At the r²SCAN level, interstitial Si in CaF2 in Fm-3m (remark: this charge state isn't settled) shows a nearest-neighbor Si-Ca distance (charge state -3) of 2.61 Å.